{"compound": "CoCu2Al4", "space_group": "C2/m", "method": "PBEsol", "lowest optical-branch frequency at the BZ center (negative for an imaginary mode) [cm-1]": 80.57}
{"compound": "Zr2VTe6", "space_group": "C2/m", "system": "sheet, 1 layer", "method": "HSE06+D3(BJ)", "calculated band-gap energy [eV]": 0.00}